{"formula": "HfC", "sg": "Fm-3m", "case": "Ca migration by the vacancy mechanism, on Hf's site, paired with a vacancy of Hf", "xc": "DFT (r2SCAN)", "remark": "this method missed its lab check; an upper bound; a lower path may be missing", "activation energy of diffusion at a fixed vacancy concentration [eV]": 3.60}
{"formula": "RuTi", "sg": "Pm-3m", "case": "Y migration by the vacancy mechanism, on Ti's site, paired with a vacancy of Ti", "xc": "optB86b-vdW on r2SCAN geometries", "remark": "the same calculation in r2SCAN missed its lab check; an upper bound", "activation energy of diffusion at a fixed vacancy concentration [eV]": 2.40}
{"formula": "NbSi2", "sg": "P6222", "case": "Rh migration by the vacancy mechanism, on Nb's site, paired with a vacancy of Nb", "xc": "RPBE on r2SCAN geometries", "remark": "the same calculation in r2SCAN missed its lab check; an upper bound", "activation energy of diffusion at a fixed vacancy concentration [eV]": 4.35}
{"formula": "iridium oxide", "sg": "P42/mnm", "case": "indium diffusion by exchange with a vacancy, on Ir's site, paired with a vacancy of Ir", "xc": "PBEsol on r2SCAN geometries", "remark": "the same calculation in r2SCAN missed its lab check", "activation energy of diffusion at a fixed vacancy concentration [eV]": 4.59}
{"formula": "NbB2", "sg": "P6/mmm", "case": "Si migration by the vacancy mechanism, on Nb's site, paired with a vacancy of Nb", "xc": "DFT (r2SCAN)", "remark": "this method missed its lab check; the ideal crystal is unstable in this method; a structure wasn't relaxed in its final electronic state; an upper bound", "activation energy of diffusion at a fixed vacancy concentration [eV]": 3.40}
{"formula": "hafnium nitride", "sg": "Fm-3m", "case": "iron diffusion by exchange with a vacancy, on N's site, paired with a vacancy of N", "xc": "DFT (r2SCAN)", "remark": "this method missed its lab check", "activation energy of diffusion at a fixed vacancy concentration [eV]": 2.70}
{"formula": "rhodium silicide", "sg": "Pnma", "case": "osmium diffusion by exchange with a vacancy, on Rh's site, paired with a vacancy of Rh, axes b < a < c", "xc": "optB86b-vdW on r2SCAN geometries", "remark": "the same calculation in r2SCAN missed its lab check", "activation energy of diffusion at a fixed vacancy concentration [eV]": 2.94}
{"formula": "ScAl", "sg": "Pm-3m", "case": "vanadium diffusion by exchange with a vacancy, on Sc's site, paired with a vacancy of Sc", "xc": "DFT (r2SCAN)", "remark": "this method missed its lab check; the whole cell distorts, so it may depend on the cell's size; an upper bound", "activation energy of diffusion at a fixed vacancy concentration [eV]": 1.38}
{"formula": "hafnium diboride", "sg": "P6/mmm", "case": "bismuth diffusion by exchange with a vacancy, on Hf's site, paired with a vacancy of Hf", "xc": "PBEsol on r2SCAN geometries", "remark": "the same calculation in r2SCAN missed its lab check; may not be converged with the cell's size; an upper bound", "activation energy of diffusion at a fixed vacancy concentration [eV]": 5.51}
{"formula": "rhodium aluminide", "sg": "Pm-3m", "case": "magnesium diffusion by exchange with a vacancy, on Al's site, paired with a vacancy of Al", "xc": "optB86b-vdW on r2SCAN geometries", "remark": "the same calculation in r2SCAN missed its lab check", "activation energy of diffusion at a fixed vacancy concentration [eV]": 2.11}
{"formula": "ditungsten carbide", "sg": "P-31m", "case": "iridium diffusion by exchange with a vacancy, on W's site, paired with a vacancy of W", "xc": "optB86b-vdW on r2SCAN geometries", "remark": "the same calculation in r2SCAN missed its lab check", "activation energy of diffusion at a fixed vacancy concentration [eV]": 2.42}
{"formula": "TaSi2", "sg": "P6222", "case": "Cr migration by the vacancy mechanism, on Ta's site, paired with a vacancy of Ta", "xc": "optB86b-vdW on r2SCAN geometries", "remark": "the same calculation in r2SCAN missed its lab check; an upper bound; a lower path may be missing", "activation energy of diffusion at a fixed vacancy concentration [eV]": 5.53}
{"formula": "nickel monoaluminide", "sg": "Pm-3m", "case": "cadmium diffusion by exchange with a vacancy, on Ni's site, paired with a vacancy of Ni", "xc": "optB86b-vdW on r2SCAN geometries", "remark": "the same calculation in r2SCAN missed its lab check; an upper bound", "activation energy of diffusion at a fixed vacancy concentration [eV]": 2.37}
{"formula": "dinickel silicide", "sg": "Pnma", "case": "hafnium diffusion by exchange with a vacancy, on Ni's site, paired with a vacancy of Ni, axes b < a < c", "xc": "RPBE on r2SCAN geometries", "remark": "the same calculation in r2SCAN missed its lab check", "activation energy of diffusion at a fixed vacancy concentration [eV]": 1.38}
{"formula": "Ta2C", "sg": "P-3m1", "case": "Zr migration by the vacancy mechanism, on Ta's site, paired with a vacancy of Ta", "xc": "PBEsol on r2SCAN geometries", "remark": "the same calculation in r2SCAN missed its lab check", "activation energy of diffusion at a fixed vacancy concentration [eV]": 3.14}
{"formula": "Ru2Al3", "sg": "I4/mmm", "case": "palladium diffusion by exchange with a vacancy, starting from Pd on Al's site and a vacancy of Al, whose lowest pair has Pd moved to Ru's site", "xc": "DFT (r2SCAN)", "remark": "this method missed its lab check; an upper bound", "activation energy of diffusion at a fixed vacancy concentration [eV]": 0.86}
{"formula": "zirconium diboride", "sg": "P6/mmm", "case": "beryllium diffusion by exchange with a vacancy, on Zr's site, paired with a vacancy of Zr", "xc": "optB86b-vdW on r2SCAN geometries", "remark": "the same calculation in r2SCAN missed its lab check; may not be converged with the cell's size; an upper bound", "activation energy of diffusion at a fixed vacancy concentration [eV]": 4.26}
{"formula": "titanium monosilicide", "sg": "Pnma", "case": "niobium diffusion by exchange with a vacancy, on Ti's site, paired with a vacancy of Ti, axes b < c < a", "xc": "PBEsol on r2SCAN geometries", "remark": "the same calculation in r2SCAN missed its lab check", "activation energy of diffusion at a fixed vacancy concentration [eV]": 3.78}
{"formula": "palladium silicide", "sg": "P-62m", "case": "aluminum diffusion by exchange with a vacancy, on Pd's site, paired with a vacancy of Pd", "xc": "PBEsol on r2SCAN geometries", "remark": "the same calculation in r2SCAN missed its lab check", "activation energy of diffusion at a fixed vacancy concentration [eV]": 1.12}
{"formula": "Ta2AlC", "sg": "P63/mmc", "case": "Rh migration by the vacancy mechanism, on Al's site, paired with a vacancy of Al", "xc": "DFT (r2SCAN)", "remark": "this method missed its lab check", "activation energy of diffusion at a fixed vacancy concentration [eV]": 0.96}
{"formula": "vanadium aluminum carbide", "sg": "P63/mmc", "case": "gallium diffusion by exchange with a vacancy, on Al's site, paired with a vacancy of Al", "xc": "RPBE on r2SCAN geometries", "remark": "the same calculation in r2SCAN missed its lab check", "activation energy of diffusion at a fixed vacancy concentration [eV]": 0.67}
{"formula": "titanium disilicide", "sg": "Fddd", "case": "iridium diffusion by exchange with a vacancy, on Ti's site, paired with a vacancy of Ti, axes a < b < c", "xc": "DFT (r2SCAN)", "remark": "this method missed its lab check; an upper bound", "activation energy of diffusion at a fixed vacancy concentration [eV]": 3.56}
{"formula": "IrAl", "sg": "Pm-3m", "case": "ruthenium diffusion by exchange with a vacancy, on Ir's site, paired with a vacancy of Ir", "xc": "DFT (r2SCAN)", "remark": "this method missed its lab check; the ideal crystal is unstable in this method; an upper bound", "activation energy of diffusion at a fixed vacancy concentration [eV]": 5.39}
{"formula": "OsAl", "sg": "Pm-3m", "case": "Ag migration by the vacancy mechanism, on Al's site, paired with a vacancy of Al", "xc": "RPBE on r2SCAN geometries", "remark": "the same calculation in r2SCAN missed its lab check; an upper bound", "activation energy of diffusion at a fixed vacancy concentration [eV]": 2.31}
{"formula": "molybdenum phosphide", "sg": "P-6m2", "case": "zinc diffusion by exchange with a vacancy, on P's site, paired with a vacancy of P", "xc": "optB86b-vdW on r2SCAN geometries", "remark": "the same calculation in r2SCAN missed its lab check", "activation energy of diffusion at a fixed vacancy concentration [eV]": 1.94}
{"formula": "ruthenium aluminide", "sg": "Pm-3m", "case": "zirconium diffusion by exchange with a vacancy, on Al's site, paired with a vacancy of Al", "xc": "RPBE on r2SCAN geometries", "remark": "the same calculation in r2SCAN missed its lab check; a structure wasn't relaxed in its final electronic state; an upper bound; the vacancy wasn't relaxed in its final electronic state", "activation energy of diffusion at a fixed vacancy concentration [eV]": 2.87}
{"formula": "TiB2", "sg": "P6/mmm", "case": "Y migration by the vacancy mechanism, on Ti's site, paired with a vacancy of Ti", "xc": "PBEsol on r2SCAN geometries", "remark": "the same calculation in r2SCAN missed its lab check; may not be converged with the cell's size", "activation energy of diffusion at a fixed vacancy concentration [eV]": 6.09}
{"formula": "titanium trialuminide", "sg": "I4/mmm", "case": "scandium diffusion by exchange with a vacancy, on Al's site, paired with a vacancy of Al", "xc": "optB86b-vdW on r2SCAN geometries", "remark": "the same calculation in r2SCAN missed its lab check; an upper bound", "activation energy of diffusion at a fixed vacancy concentration [eV]": 0.90}
{"formula": "Ni2Al3", "sg": "P-3m1", "case": "Re migration by the vacancy mechanism, on Al's site, paired with a vacancy of Al", "xc": "optB86b-vdW on r2SCAN geometries", "remark": "the same calculation in r2SCAN missed its lab check", "activation energy of diffusion at a fixed vacancy concentration [eV]": 1.01}